First-principles data

LiAlMo2O8 [P-1] by r²SCAN => m_e* at 17° from [11−1] 5.8 m0, m_e* at 9° from [111] 10 m0, m_e* at 11° from [1−10] 41 m0
rhombohedral Cs3(B12H12)Br [R-3m] by r²SCAN => in-plane (ab) electron effective mass 0.40 m0, c-axis electron effective mass 0.48 m0
orthorhombic Mg2AlO2(BO3) [Pbam] by r²SCAN => c-axis electron effective mass 0.37 m0, m_e* along b 0.47 m0, electron effective mass along the a axis 0.49 m0
triclinic C10H10BrNO3S [P-1] by r²SCAN+rVV10 => electron effective mass at 2° from the b axis 3.8 m0, m_e* at 14° from the (100) plane normal 9.3 m0
C10H10BiBr5N2 [P-1] by r²SCAN+rVV10 => m_e* at 12° from [1−11] 5.6 m0, effective electron mass at 20° to the a direction 6.4 m0, m_e* at 10° from [111] 16 m0
monoclinic C10H8B2N4F4 [C2/m] by r²SCAN+rVV10 => effective electron mass at 3° to the a direction 0.46 m0, m_e* along b 2.5 m0, effective mass of electrons at an angle of 3° to the normal of the ab plane 4.9 m0
monoclinic CaLa2HfO6 [P21/c] by r²SCAN => m_e* along b 2.1 m0, effective mass of electrons at an angle of 12° to the normal of the ab plane 2.6 m0, effective electron mass at 12° to the a direction 8.2 m0
orthorhombic IrPTe [Pmn21] by r²SCAN => c-axis electron effective mass 0.41 m0, m_e* along b 0.57 m0, electron effective mass along the a axis 0.63 m0
trigonal Fr3LaBi2O6 [P-3m1] by r²SCAN+rVV10 => in-plane (ab) electron effective mass 1.6 m0, c-axis electron effective mass 6.3 m0
Ra2H3Cl [P-3m1] by r²SCAN => in-plane (ab) electron effective mass 0.74 m0, c-axis electron effective mass 0.38 m0
triclinic Fr2Bi2O5 [P1] by r²SCAN => m_e* at 12° from the (100) plane normal 1.5 m0, effective electron mass at 7° to the c direction 4.1 m0, m_e* at 21° from [11−1] 5.7 m0
tetragonal Cs2RbGa9 [I-4m2] by r²SCAN => in-plane (ab) electron effective mass 0.14 m0, c-axis electron effective mass 0.45 m0
rhombohedral RaSr2(PO4)2 [R-3m] by r²SCAN => in-plane (ab) electron effective mass 0.47 m0, c-axis electron effective mass 0.50 m0
trigonal KNaPbF6 [P-31c] by r²SCAN => in-plane (ab) electron effective mass 1.2 m0, c-axis electron effective mass 1.4 m0
monoclinic Rb2ZnAsH [P21/m] by r²SCAN+rVV10 => m_e* along b 0.35 m0, m_e* at 11° from the (100) plane normal 0.46 m0, effective electron mass at 11° to the c direction 0.59 m0
tetragonal La2ZrN2S2 [I4/mmm] by r²SCAN => in-plane (ab) electron effective mass 0.23 m0
Cs2RbTiBr6 [Pmmn] by r²SCAN+U+rVV10 => electron effective mass along the a axis 1.9 m0, c-axis electron effective mass 6.2 m0, m_e* along b 18 m0
CoInO3 [Pnma] by r²SCAN+U => m_e* along b 1.1 m0, c-axis electron effective mass 1.6 m0, electron effective mass along the a axis 1.8 m0
trigonal Cs3Bi2Cl9 [P-3m1] by r²SCAN+rVV10 => in-plane (ab) electron effective mass 0.54 m0, c-axis electron effective mass 1.1 m0
monoclinic Rb3Tb2HoTe6 [C2/m] by r²SCAN+rVV10 => electron effective mass along the a axis 0.41 m0, m_e* along b 0.41 m0, effective electron mass along c* 0.71 m0
trigonal FrFe(SO4)2 [P-3] by r²SCAN+U => in-plane (ab) electron effective mass 5.9 m0
GdS2Br2 [P-1] by r²SCAN+rVV10 => electron effective mass along the a axis 3.5 m0, effective electron mass at 4° to the c direction 17 m0
Na4Ho3TmSe8 [R-3m] by r²SCAN+rVV10 => in-plane (ab) electron effective mass 0.46 m0, c-axis electron effective mass 0.70 m0
monoclinic C22H17N [C2] by r²SCAN+rVV10 => m_e* at 7° from [10−1] 0.82 m0, m_e* at 27° from [101] 5.8 m0, m_e* along b 9.1 m0